Simulation summary

amorphous In-Zn oxide (In:Zn = 1:5), interstitial H (charge -1)
functional: r2SCAN meta-GGA
remark: not checked against measurements; a learned potential made the glass; with the core hole its sign may differ; some sites aren't minima in HSE06; some sites include a lasting rearrangement of the glass; most sites probably have a lower form
site-to-site 1σ variation in the initial-state O 1s CLS for 24 sites, each an average over O within 4 Å of the defect, relative to the same atoms without the defect: 0.11 eV